[r2SCAN] Ge4 Ho3 Pd4 in Immm, No. 71: superconducting temperature at other mu star without 4f moments (0.10) = 3.2 K, superconducting temperature at other mu star without 4f moments (0.16) = 1.4 K